Within LAK on r²SCAN geometries, an O atom (bonded to 1 In and 2 Ga at 1.88 to 2.23 Å) in amorphous In-Ga-Zn oxide (In:Ga:Zn = 2:3:1) (defect-free, quenched sample 8) (remark: such values missed their lab check; a learned potential made the glass) is found to have a ¹⁷O quadrupole coupling C_Q (eQV_zz/h) of 4.58 MHz. Within r²SCAN+rVV10, perovskite BaZrO3 with 1 W for Zr and 1 Ba vacancy in 8 formula units (lowest arrangement found, stress-free, space group R3m) (remark: not checked against measurements) is found to have an effective coordination number of Zr of 5.8, a maximum displacement of zirconium atoms from their ideal sites of 0.12 angstrom, an average W bond length of 1.934 angstrom, a minimum bond length around W of 1.906 angstrom, an effective coordination number of W of 6 and a maximum displacement of tungsten atoms from their ideal sites of 0.07 angstrom. the thermal HfSi ALD cycle HfBr4/purge/Si3H8/purge on Si-terminated HfSi(210) (axes b < c < a) (doses: 10 Pa for 2 s then 100 Pa for 10 s, with 5 s purges) was studied in a mean-field microkinetic model on optB88-vdW//rev-vdW-DF2 (worse than guessing on published processes) (remark: this model missed its lab check; some by-products' volatility is assumed; no growth of HfSi; that may be false, as this functional puts deposition too far uphill), where its net Hf atom uptake per ALD cycle at 400 °C equals 0.00 atoms/nm² and its net Si atom uptake per ALD cycle at 400 °C equals 0.00 atoms/nm². the gas-phase oxygen transfer Pt(CH3)2(CO)2 + N2O → PtO(CH3)2(CO)2 + N2 was studied in transition-state theory with Eckart tunneling on PW6B95-D3(BJ)//ωB97X-D3(BJ) (remark: the same calculation in ωB97M-V missed its lab check on rates; a far lower saddle may exist), where its log₁₀ of the rate coefficient in cm³ molecule⁻¹ s⁻¹ at 100 °C in the high-pressure limit equals -44.4, its log₁₀ of the rate coefficient in cm³ molecule⁻¹ s⁻¹ at 200 °C in the high-pressure limit equals -37.7, its log₁₀ of the rate coefficient in cm³ molecule⁻¹ s⁻¹ at 300 °C in the high-pressure limit equals -33.3 and its log₁₀ of the rate coefficient in cm³ molecule⁻¹ s⁻¹ at 400 °C in the high-pressure limit equals -30.2. Ti(OH)2F–OTi(OH)3 + H3O⁺(aq) (Ti–O acid hydrolysis, TiO2 cluster model) (3 further explicit waters, etchant at 1 mol/L, hydrolysis) was studied in r²SCAN-D4/SMD//B3LYP-D4 (remark: this method missed its lab check; includes the metal's uptake of water; the metal may hold too few waters; forms with a further bridge, which can be much lower, were left out), where its free energy of the pre-reaction complex with respect to the isolated reactants at 25 °C equals -28.5 kJ mol⁻¹, its ΔGTS relative to the free reactants for Ti–O bond scission at 25 °C equals 25.9 kJ mol⁻¹ and its ΔG of the product complex vs. separated reactants (25 °C) equals 14.0 kJ mol⁻¹. Within harmonic transition-state theory on r²SCAN+rVV10//rev-vdW-DF2, the reaction MoHCp(CO)3* → MoH(cyclo[CCHCHCHCH])(CO)3* + H* on Mo(110) (remark: the same calculation in rev-vdW-DF2 missed its lab check on barriers; an adsorbate's ring lies on the surface, and has nearly left its metal; a much lower path may exist; it probably has a faster way to split) is found to have a base-10 logarithm of the per-site reverse rate constant in s⁻¹ at 300 °C and unit coverages of -4.2. gaseous RhCp(NCMe) (name: (acetonitrile)(cyclopentadienyl)rhodium) was studied in G0W0@ωB97X-D3(BJ)//ωB97X-D3(BJ) (remark: not checked against measurements), where its vertical ionization energy from occupied level 1 (counted from the HOMO, degenerate levels as one) equals 7.5 eV, its vertical ionization energy from occupied level 2 (counted from the HOMO, degenerate levels as one) equals 8.1 eV, its vertical ionization energy from occupied level 3 (counted from the HOMO, degenerate levels as one) equals 8.5 eV, its vertical ionization energy from occupied level 4 (counted from the HOMO, degenerate levels as one) equals 10.0 eV, its vertical ionization energy from occupied level 5 (counted from the HOMO, degenerate levels as one) equals 10.5 eV and its vertical ionization energy from occupied level 6 (counted from the HOMO, degenerate levels as one) equals 11.7 eV. Within PBEsol, the (Mo_W + H_i) complex in tungstenite (tungsten disulfide) (space group P6_3/mmc) (2H polytype, at the measured lattice, charge -1, Cs symmetry) is found to have a length of the defect's H-S bond of 1.513 angstrom. Within PBEsol ΔSCF on r²SCAN+rVV10 geometries, a surface Zr atom (bonded to 6 O, and to N of the adsorbate; 1.2 Å below the adsorbate-free surface's top heavy atom) beside reacted Ta(NtBu)(NEt2)3 (split into C12H29N3Ta (on O and Zr) and C4H10N (on Zr)) on bare monoclinic ZrO2(-111) (coverage 0.56 per nm²) (remark: its lab check passed, but had no case like this; other products may be lower; less sure for a transition metal in a compound) is found to have a Zr 3d5/2 binding energy shift relative to the substrate peak of -0.52 eV. An O atom (bonded to 1 In and 2 Ga; 2.90 Å from the defect) at an O vacancy (charge 0; the missing O was bonded to 1 In and 2 Zn; nearest metals Zn at 1.8 Å, In at 1.8 Å, Zn at 1.8 Å, In at 3.4 Å and In at 3.4 Å) in In-Ga-Zn oxide (amorphous, 1:3:2 metal atomic ratio) was studied in r2SCAN (remark: not checked against measurements; a learned potential made the glass; with the core hole its sign may differ), where its initial-state O 1s binding energy relative to the average for oxygen in the defect-free film equals -0.18 eV and its O 1s binding energy shift without final-state effects, relative to the same atom in the absence of the defect equals 0.07 eV. Within HSE06 on r²SCAN geometries, an O atom (bonded to 2 In and 2 Ga; 3.21 Å from the defect) at an O vacancy (charge 0; the missing O was bonded to 1 In and 3 Zn; nearest metals In at 1.4 Å, Zn at 1.9 Å, Zn at 2.0 Å, Zn at 2.2 Å and Zn at 3.2 Å) in In-Ga-Zn oxide (amorphous, 2:1:3 metal atomic ratio) (remark: such values missed their lab check; a learned potential made the glass) is found to have a ¹⁷O quadrupole coupling C_Q (eQV_zz/h) of -3.62 MHz. the aqueous cleavage of the Si-O bond of SiF3-OSO2OH (a cluster model of SiO2 in sulfuric acid) by HF with H3O⁺ (3 further explicit waters, etchant at 1 mol/L, its parts already together, associative path) was studied in PBE0-D3(BJ)/SMD//B3LYP-D4 (remark: this method missed its lab check), where its G(adduct intermediate) − G(separated reactants) at 25 °C equals -30.4 kJ mol⁻¹.